{"formula": "calcium nickel phosphide CaNi2P4", "sg": "Fddd", "case": "(010) surface plane, 9.2 Å film", "xc": "HSE06", "remark": "doubtful: it includes the strain energy of another functional's geometry", "γ_surf [J m⁻²]": 0.97}